Calculations on the reaction Ru(dmbd)* → Ru* + dmbd* on Al-terminated RuAl(100) (dmbd: 2,3-dimethylbutadiene) with RPBE//rev-vdW-DF2 (remark: this method puts whole depositions too far uphill) yield a ΔE_rxn (species adsorbed separately) of 0.66 eV. With HSE06, we obtain for oxygen-site nitrogen (NO) in cubic scandium oxide (ground-state configuration in each charge state) (remark: the supercell may bias an open shell's anisotropy; not checked against measurements) an algebraically smallest eigenvalue of Pij, the elastic dipole tensor, in the +2 charge state with EF at the valence-band edge (positive if the crystal expands) of 0.1 eV, a second-largest principal value of the elastic dipole tensor Pij at q = +2 with the Fermi level at the valence band edge (positive sign for expansion) of 6.1 eV and a largest principal value of the elastic dipole tensor in charge state +2 with the Fermi level at the VBM (positive for lattice expansion) of 12.7 eV. With rev-vdW-DF2, we obtain for Ti(N(CH3)2)2NCl adsorbed on N/Ti-terminated TiN(100) (remark: this method missed its lab check) an energy of formation from Ti(s), CH4(g), NH3(g), HCl(g) and H2(g) of -1.58 eV. With r2SCAN, we obtain for an O atom (bonded to 1 Ga and 2 Zn; 2.73 Å from the defect) at interstitial H (charge -1; as a hydroxyl; nearest metals Zn at 2.3 Å, Ga at 2.4 Å, Ga at 2.4 Å, In at 2.8 Å and In at 3.2 Å) in amorphous In-Ga-Zn oxide (In:Ga:Zn = 1:3:2) (remark: not checked against measurements; a learned potential made the glass; metals trap two of the electrons, and in HSE06 such forms are almost never as stable as charge +1; includes a lasting rearrangement of the glass; without the cell's charged background, about 0.2 eV higher per unit of positive charge; with the core hole its sign may differ) an O 1s BE shift (initial state only) vs. mean O BE of the defect-free film of -0.45 eV and an O 1s binding energy shift without final-state effects, relative to the same atom in the absence of the defect of 0.19 eV. With rev-vdW-DF2//r²SCAN+rVV10, we obtain for the reaction MoO2Cl2 → MoOCl2* + O* (dissociative adsorption) on bare Ru(0001) surface (slab model with a 1.01 nm² lateral cell) (remark: not checked against measurements; other bonds change too) a reaction energy relative to the separated reactants of -3.12 eV. With B2GP-PLYP-D3(BJ)//ωB97X-D3(BJ), we obtain for the gas-phase ion-pair formation e⁻ + ZnEt2(OMe2) → ZnEt(OMe2)⁺ + C2H5⁻ + e⁻ (remark: not checked against measurements) a thermochemical threshold at 0 K of 8.24 eV. Calculations on the reaction of AlCl3 with SiHCl3 to form Al(SiCl3)Cl2 and HCl in the gas phase with PW6B95-D3(BJ)//ωB97X-D3(BJ) (remark: not checked against measurements) yield a heat of reaction ΔH at 298 K of 140.8 kJ mol⁻¹. With DD-RSH-CAM, we obtain for dysprosium-site titanium (TiDy) in cubic dysprosium oxide (lattice site of multiplicity 8 and Wyckoff letter a, bonded to 6 O, bond lengths averaging 2.28 Å) (remark: less sure for a partly filled d or f shell; the host's gap may be too wide; this method missed its lab check) an E(0/1+) - E_VBM of 4.39 eV, an E_CBM - E(0/1+) of 2.35 eV, an E(1−/0) - E_VBM of 6.37 eV and an E_CBM - E(1−/0) of 0.36 eV. With r²SCAN+rVV10, we obtain for Ta_5/α-cristobalite SiO2(101) with 4.9 single Si–OH groups per nm² (most favorable stacked or standing-up configuration) (remark: may include a change of the surface itself; the program warned about an electronic state) a d_min(Ta-Ta) in the cluster of 2.49 angstrom, a shortest adsorbate–O(surface) distance of 2.17 angstrom, a Bader charge transfer from the cluster to the support (positive when the cluster loses electrons) of 1.19 e, a cluster net spin magnetic moment from Hirshfeld analysis of 0.9 μ_B and a metal–support adhesion energy of the whole cluster, with the free cluster held in its adsorbed shape (positive if bound) of 3.31 eV. Calculations on the ligand transfer O* + Hacac → O-H* + acac*, which hands acac to a top Hf atom (originally bonded to 5 O) on clean amorphous HfO2 surface (periodic surface cell, 1.19 nm² in area) with rev-vdW-DF2//r²SCAN+rVV10 (remark: not checked against measurements; one patch of a glass that a learned potential made) yield an E_ads before reaction (negative = bound) of -1.64 eV and a reaction energy from the separated reactants to the product of -2.72 eV. With r2SCAN, we obtain for titanium at the coincidence-site-lattice interface between copper (111) and titanium-terminated TiN(111) (areal solute density 1/0.66 nm⁻², commensurate 4:3 surface cells, θ = 30°, ε(TiN) = -2.4%, -2.4%) (remark: not checked against measurements; an idealized interface, with no sites tried inside the TiN; the conductor would break within itself first) a ΔE_seg (free surface) for a solute moving from a bulk Cu substitutional site onto the Cu fracture surface, negative if bound of -0.02 eV. Calculations on B-doped wurtzite AlN with B on 4.17% of cation sites (film orientation (0001), -3% biaxial strain, single quasi-random Al46B2N48 supercell, mono-domain) with LDA (remark: not checked against measurements) yield a C11 of 464 GPa, a C12 of 193 GPa, a C13 of 120 GPa, a C33 of 470 GPa and a C44 of 104 GPa. Calculations on the intermetallic IrAl(111) surface (Pm-3m, #221) (outer planes as cut: Ir/Al/Ir/Al at depths of 0.0/0.9/1.7/2.6 Å) with optB88-vdW//rev-vdW-DF2 (remark: not checked against measurements) yield a work function Φ of 5.09 eV. Calculations on gaseous SiCl2(OPh) (name: dichloro(phenoxo)silicon) with ωB97M-V//ωB97X-D3(BJ) (remark: not checked against measurements) yield an adiabatic electron affinity (AEA) of 2.91 eV. With r²SCAN on PBEsol geometries, we obtain for randomly placed Al atoms on Rh sites in Rh (Fm-3m) (12.0 per 100 lattice sites) an approximate Rh share of the projected DOS at the Fermi level of 100 % and an approximate Al share of the projected DOS at the Fermi level of 0.0 %. Calculations on Ru adatom on freestanding h-BN monolayer with a B vacancy, biaxially stretched by 6% with rev-vdW-DF2 on r²SCAN+rVV10 geometries (remark: the same calculation in r2SCAN+rVV10 missed its lab check) yield an adsorption energy at the most stable site, relative to the isolated atom (positive = bound) of 9.51 eV, an ETS (through-sheet penetration, free atom = 0) of -8.92 eV, an energy at the most stable site relative to an adatom on the pristine sheet of -7.80 eV and a saddle-point energy for permeation through the sheet, relative to an adatom on the pristine sheet of -7.21 eV.